Simulation summary

Formula	Case	Method	Remark	Result
OH⁻-mediated Si–Si scission of SiH$_{2}$(OH)-Si(GeH$_{3}$)$_{3}$ (a cluster representing SiGe) in aqueous medium	1 M etchant, 3 more waters treated explicitly, associative channel	B3LYP-D4/C-PCM	this method missed its lab check	rise in G at 25 °C evaluated between the same two points as the ωB97M-V barrier 64.1 kJ mol⁻¹
amorphous TiO$_{2}$ with 4.1 OH/nm²	reaction [C2H3O2]* + TiCl4 → Cl* + [C2H3O2]TiCl3* at a full inhibitor layer of acetic acid (bound by AcOH + OH* → C2H3O2* + H2O; 4.1 per nm²), less one molecule per cell,, supercell area of 1.46 nm²	HSE06-D3(BJ)//r2SCAN+rVV10	not checked against measurements; one patch of a glass that a learned potential made	transition-state energy relative to the separated reactants 0.21 eV; activation energy from the adsorbed state 1.18 eV; ΔE$_{r}$ for forming the adsorbed products from the non-interacting reactants -0.79 eV
reaction AlH2(iPr-amd)* → AlH2* + iPr-amd* on Al/Ni-terminated NiAl(110)	iPr-amd: N,N'-diisopropylacetamidinate	r2SCAN+rVV10//rev-vdW-DF2	this method puts whole depositions too far uphill	reaction energy with each species adsorbed separately 0.98 eV
bare W(110)	MoF6 adsorbed on a full inhibitor layer of butanethiol (bound by BuSH → C4H9* + S* + ½ H2; 2.7 per nm²), less one molecule per cell,, 1.48 nm² cell	r2SCAN+rVV10	not checked against measurements	ΔE$_{ads}$ for the molecularly adsorbed state (negative = stable) -3.51 eV
a-HfO$_{2}$/a-SiO$_{2}$ interface with a nearby oxygen vacancy	2.7 Å into a-HfO$_{2}$ from interface 1, 3 Hf neighbors, E$_{F}$ = E$_{VBM}$(a-HfO$_{2}$), O$_{2}$ molecule reference	r2SCAN	one site in one model; not converged with the cell's size; not checked against measurements	ΔE$_{f}$, charge state +1 3.18 eV
unsupported 3-cation-layer ZrO$_{2}$ (110) slab cleaved from the tetragonal P42/nmc phase	indices defined for lattice constants 3.6, 3.6, 5.2 Å, nothing adsorbed	HSE06 on r2SCAN+rVV10 geometries	not checked against measurements; the film left that phase as it relaxed, and what it became depends on the search; the k-mesh can miss a band edge	IP (average of both sides) 8.23 eV; χ (mean of both faces) 2.96 eV; computed E$_{gap}$ (counting any surface states) 5.26 eV
Ni at the Σ5 (001) twist grain boundary in fcc Rh	areal solute density 1/0.72 nm⁻²	RPBE	only its sign in r2SCAN was checked against measurements	Rice-Wang change in cleavage work per impurity atom (negative when embrittling), impurity at its minimum-energy site on either cleaved surface -0.05 eV
a-InGaZnO (In:Ga:Zn = 5:1:3)	O atom (bonded to 2 In and 1 Ga at 1.90 to 2.14 Å), quenched structure 3, no defects	r2SCAN with semicore states	such values missed their lab check; a learned potential made the glass	¹⁷O C_Q -3.90 MHz